DFT results

Calculations on Au1 In1 Mg2 [Cmmm, orthorhombic] with PET-OMat-S (machine-learned potential) yield a lowest optical phonon at the zone centre (negative if imaginary) of 17.82 cm⁻¹.